Simulation summary

At the r2SCAN+rVV10 level, Ag2CdGeTe4 (I-4) shows a ΔH_f of -0.2 eV atom⁻¹.
At the r²SCAN level, Zn2Re2O9 (C2/m, no. 12) shows a D_calc of 5.27 g/cm³, a ΔE vs. competing phases of 79 meV per atom and a cohesive energy of 5.00 eV atom⁻¹.
According to r²SCAN, the ZrAg2 (11-22) surface (P6/mmm, no. 191) has a surface energy of 1.5 J m-2.
According to r²SCAN, Zr3GeN (Cmcm, no. 63) (spin-orbit: if heavy) has a line resistivity at 8 nm linewidth and 300 K (square cross-section, r2SCAN with any spin-orbit coupling correction) of 28.6 μΩ-cm.
At the r²SCAN level, CuNb3O8 (Ibam, no. 72) shows a D_calc of 5.77 g/cm³, a ΔE vs. competing phases of 34 meV per atom and a cohesive energy of 6.38 eV atom⁻¹.
According to r2SCANh, Cd2SnGe3Te4Se2 (R3m, no. 160) has a net spin moment of 0.0 μ_B/atom.
According to GGA-PBEsol, LaNi2CuZn2 (Cmmm, no. 65) has a net spin moment of 0.0 μ_B/atom.
According to r2SCAN+U, the (10-2) surface of LuCu6Ta7O22 (C2) has a surface energy of 1.1 J m-2.